compound  case  functional  remark  adsorption energy of the reactant before it reacts (negative values mean binding) [eV]  reaction energy ΔE, separated reactants → separated products [eV]  reaction energy from separated reactants to adsorbed products, before desorption [eV]  desorption energy of the gaseous product [eV]
low-cristobalite SiO2(101) with 4.9 single silanol groups per square nanometre  reaction O-ZnMe* + H → O-Zn(CH2)* + H2 (hydrogen abstraction by a radical; following O-H* + ZnMe2 → O-ZnMe* + CH4; the grafted Zn is bonded to one O of the surface), 1.63 nm² surface cell  RPBE//r²SCAN+rVV10  not checked against measurements  0.09  -0.10  -0.07  -0.03